| crystal | space group | system | method | remark | result |
|---|---|---|---|---|---|
| AuYBaTeSe2 | Cmcm | p-type transport | r2SCAN with spin–orbit coupling | The undoped crystal's own electrons and holes change the coefficient by 10 μV/K or more up to 10¹⁸ per cm³ at 900 K, and the second set's often at heavier doping and lower temperature too. Those values hang on the gap, and on giving electrons and holes the same relaxation time. r2SCAN usually makes a gap too narrow. HSE06 gives these bands a gap of 1.43 eV | maximum power factor per unit relaxation time (PF/τ) at 300 K 6.3 ×10¹⁰ W/(m K² s); maximum power factor per unit relaxation time (PF/τ) at 600 K 13 ×10¹⁰ W/(m K² s); maximum power factor per unit relaxation time (PF/τ) at 900 K 21 ×10¹⁰ W/(m K² s) |
| Ag2GeS3 | Cmc2_1 | - | DFT (r2SCAN) | - | one-dimensional r.m.s. amplitude of vibration of silver atoms at 298 K 0.208 Å; one-dimensional r.m.s. amplitude of vibration of germanium atoms at 298 K 0.111 Å; one-dimensional r.m.s. amplitude of vibration of sulfur atoms at 298 K 0.143 Å |
| ScSnF7 | P21 | - | DFT (r2SCAN) | signs depend on the cell's orientation | linear electro-optic coefficient r41 0.09 pm/V; linear electro-optic coefficient r63 0.03 pm/V |
| CaSiTeO6 | P312 | - | DFT (r2SCAN) | signs depend on the cell's orientation | linear electro-optic coefficient r22 1.33 pm/V; linear electro-optic coefficient r41 -0.02 pm/V |
| LuBi3O6 | R-3 | - | DFT (r2SCAN) | - | E_f -1.9 eV/atom |
| WTaCa2N5 | Cmc2_1 | - | DFT (r2SCAN) | - | C11 273 GPa; C12 16.9 GPa; C13 30.6 GPa; C22 57.1 GPa; C23 57.2 GPa; C33 128 GPa |
| VIrGe | F-43m | at 600 K | DFT (r2SCAN) | - | median mean free path of heat carriers 46 nm; median group velocity of heat-carrying phonons 2.5 km s⁻¹; κ-weighted median phonon relaxation time 17 ps |
| NiGeF6 | R-3 | - | r2SCAN+U | - | one-dimensional r.m.s. amplitude of vibration of nickel atoms at 0 K 0.040 Å; one-dimensional r.m.s. amplitude of vibration of germanium atoms at 0 K 0.035 Å; one-dimensional r.m.s. amplitude of vibration of fluorine atoms at 0 K 0.060 Å |